First-principles data

Nb2Ta2SSe7 (P3m1)
functional: r2SCAN+D3(BJ)
ΔHf: -0.97 eV per atom

PtCo₃Fe (P2₁/m, no. 11)
functional: mBEEF
remark: doubtful: it includes the strain energy of another functional's geometry
ΔHf: -0.15 eV per atom

AuCuBrI (P3m1)
functional: r2SCAN
ΔHf: -0.17 eV per atom

Pb₂IrLa (Cmcm, no. 63)
functional: HSE06
ΔHf: -0.45 eV per atom

Ta₆C₃N (R3, no. 146)
functional: r2SCAN-L
remark: doubtful: it includes the strain energy of another functional's geometry
ΔHf: -0.73 eV per atom

Co₃FeMn₄ (Pmmm, no. 47)
functional: SevenNet-l3i5 (machine-learned potential)
ΔHf: 0.04 eV per atom

InMoHf₂ (P4/mmm, no. 123)
functional: revTPSS
ΔHf: -0.26 eV per atom

NbOBr₂I (C2, no. 5)
functional: MACE-MPA-0+D3(BJ) (machine-learned potential)
ΔHf: -1.54 eV per atom

Al₅ScAs₅Se (P1, no. 1)
functional: HSE06
ΔHf: -0.55 eV per atom

WSnSe₄ (C2/m, no. 12)
functional: LDA
remark: doubtful: it includes the strain energy of another functional's geometry
ΔHf: -0.26 eV per atom

Al₆NiIrTi₄ (Imm2, no. 44)
functional: PBEsol
ΔHf: -0.52 eV per atom

AlRh₂Mn (P4/mmm, no. 123)
functional: HSE06
ΔHf: -0.99 eV per atom

Sn₂Pb₂MgTe₅ (R3m, no. 160)
functional: PBEsol
ΔHf: -0.42 eV per atom

BaNiPb3 (I4mm)
functional: TM
remark: doubtful: it includes the strain energy of another functional's geometry
ΔHf: -0.29 eV per atom

GaAlPAs (Cm)
functional: r2SCAN
ΔHf: -0.58 eV per atom

BiAuO₂ (P6₃/mmc, no. 194)
functional: optPBE-vdW
ΔHf: -0.86 eV per atom

PdFe₅Cu₂ (Imm2, no. 44)
functional: PBEsol
ΔHf: 0.16 eV per atom

TiCdO₃ (Pmc2₁, no. 26)
functional: MACE-MPA-0 (machine-learned potential)
ΔHf: -2.38 eV per atom
observed: TiCdO3 (α): formation enthalpy = -294.42 kcal/mol (298 K)

Sn₄GaMg₃Sr₂ (P4̄m2, no. 115)
functional: PET-MAD-S 1.6 (machine-learned potential)
ΔHf: -0.42 eV per atom

ZrCdF₆ (Cmme, no. 67)
functional: PBEsol
ΔHf: -3.14 eV per atom

Sn₃Cu₇Pd₂ (Imm2, no. 44)
functional: r2SCAN
ΔHf: -0.10 eV per atom

C₂₀H₁₈ (C2, no. 5)
functional: PBEsol+D3(BJ)
remark: doubtful: it includes the strain energy of another functional's geometry
ΔHf: 0.00 eV per atom

RuMo₂ (P3̄m1, no. 164)
functional: rVV10
remark: doubtful: it includes the strain energy of another functional's geometry
ΔHf: 0.20 eV per atom

BiIrTe (Pmn2₁, no. 31)
functional: MACE-MPA-0 (machine-learned potential)
ΔHf: -0.24 eV per atom